r2SCAN gives Y4Pt3Ga (Pm) a heat of formation of -1.2 eV/atom. r2SCAN predicts that BaAuGa (P63/mmc) has a heat of formation of -0.7 eV/atom. r2SCAN gives KPtAs (P63/mmc) a heat of formation of -0.5 eV/atom. r2SCAN gives Sr4Hg3Sb (I4/mmm) a heat of formation of -0.8 eV/atom. r2SCAN predicts that CuZn2InSe4 (I-4) has a heat of formation of -0.7 eV/atom. r2SCAN predicts that Gd3AuO6 (P-1) has a heat of formation of -2.9 eV/atom. r2SCAN+rVV10 gives In32P31O (P-43m) a heat of formation of -0.4 eV/atom. r2SCANh gives Ca32Ti7RuN32 (P1) a heat of formation of -1.3 eV/atom.